Calculated properties

crystal  symmetry  system  theory  remark  result
non-crystalline HfF<sub>4</sub>  -  ligand transfer F* + BCl3 → Cl* + BFCl2, which hands Cl to a top Hf atom (originally bonded to 6 F), in-plane supercell area: 1.39 nm2  r2SCAN+rVV10  one site of one small amorphous model  Cl-Hf distance of the newly formed bond in the product 2.31 Å
one F atom replacing one O atom in amorphous In-Ga-Zn oxide (In:Ga:Zn atomic ratio 2:1:3)  -  E<sub>F</sub> − E<sub>CBM</sub> = 0, vs. ½F<sub>2</sub> and ½O<sub>2</sub>  HSE06 (relaxed in HSE06)  a learned potential made the glass; not checked against measurements; some of its traps are shallow in r2SCAN, and may ionise in a larger cell  site-to-site standard deviation of the formation energy in charge state -1 0.42 eV
Al(111) clean surface  -  reaction MoO2Cl2 → MoO2Cl* + Cl* (dissociative adsorption), 1.10 nm² simulation cell  r2SCAN+rVV10  this method missed its lab check on barriers; a lower path may exist; no saddle was found  activation energy from the start of the reaction path 0.00 eV
α-quartz SiO<sub>2</sub>  P3<sub>2</sub>21  Cu interstitial adjacent to a C dopant on a Si site, ground-state configuration in each charge state  DD-r2SCAN  the supercell may bias an open shell's anisotropy; not checked against measurements  biaxial strain coefficient of the formation energy, (001) plane, tensile strain positive, charge state q = 0 -203 meV/%; dE_f/dε for uniaxial stress ∥ [100] (ε > 0 in tension, q = 0, min. over orientations) -106 meV/%; dE_f/dε for uniaxial stress ∥ [100] (ε > 0 in tension, q = 0, max. over orientations) -49 meV/%
electron-induced heterolytic cleavage SiHFCl → SiHCl⁺ + F⁻ in the gas phase  -  -  B2GP-PLYP-D3(BJ)//ωB97X-D3(BJ)  not checked against measurements  thermodynamic energy threshold E<sub>thr</sub> at 0 K 10.81 eV
rhodium (100) surface, bare before adsorption, with 10.5 × 10¹⁴ O atoms/cm² adsorbed  -  in-plane supercell area: 1.15 nm2  r2SCAN+rVV10  a rebuilt layer, which a real surface needn't reach; from a provisional projection; its electronic state is in doubt  baseline mean ICOHP per surviving Rh–Rh back bond, prior to modification, surface Rh that goes on to bond 2 added O -1.34 eV; mean ICOHP of the intact Rh–Rh back bonds after modification, for surface Rh bonded to 2 added O -0.99 eV
O diffusion in bulk fcc Cu  -  -  r²SCAN  this method missed its lab check  energy of substitutional O relative to the lowest-energy O configuration there 0.28 eV; energy difference between interstitial O and the most stable state of O there 0.00 eV
interstitial C at the IrAl(110)/Ta-terminated WC-type TaN(0001) interface  -  area per solute 1.14 nm², supercell with 9:16 surface cells, rotation angle 5.9°, in-plane strains in TaN of -0.4% and -4.2%  r²SCAN  not checked against measurements; an idealized interface, with no sites tried inside the TaN  ΔE<sub>seg</sub> for the preferred segregation site, vs an interstitial site in bulk IrAl (<0 = bound) -4.38 eV
amorphous Al2O3 with 7.2 OH per nm²  -  reaction O-[C3H9Si]* + Mo(NMe2)4 → O-Mo(NMe2)3* + [C3H9Si]NMe2 (Mo(NMe2)4 = tetrakis(dimethylamido)molybdenum) at a full inhibitor layer of (dimethylamino)trimethylsilane (bound by SiMe3(NMe2) + H* → SiC3H9* + C2H7N; 2.7 per nm²), less one molecule per cell,, 1.11 nm² cell  optB88-vdW//r2SCAN+rVV10  not checked against measurements; one patch of a glass that a learned potential made; the slab has a lower form  reaction energy from the separated reactants to the adsorbed products -0.40 eV
RuF(CO)2⁻ formation by gas-phase elimination of atomic F from RuF2(CO)2⁻  -  -  ωB97M-V//ωB97X-D3(BJ)  not checked against measurements; unsure, as CCSD(T) disagrees  dissociation energy (T = 0 K) 4.19 eV
gaseous InF3(thf)  -  name: trifluoro(tetrahydrofuran)indium  binary-encounter-Bethe (BEB) theory on Hartree-Fock orbitals with an ωB97M-V threshold  not checked against measurements  ionization rate constant K<sub>iz</sub> for Maxwellian electrons at T<sub>e</sub> = 2 eV 7.8e-17 m³/s; ionization rate constant K<sub>iz</sub> for Maxwellian electrons at T<sub>e</sub> = 3 eV 1e-15 m³/s; ionization rate constant K<sub>iz</sub> for Maxwellian electrons at T<sub>e</sub> = 5 eV 1e-14 m³/s; ionization rate constant K<sub>iz</sub> for Maxwellian electrons at T<sub>e</sub> = 10 eV 7.6e-14 m³/s
gas-phase dissociative electron attachment e⁻ + Si(iPr)Cl2 → SiCl2⁻ + iPr  -  -  ωB97M-V//ωB97X-D3(BJ)  not checked against measurements  thermodynamic energy threshold E<sub>thr</sub> at 0 K 0.53 eV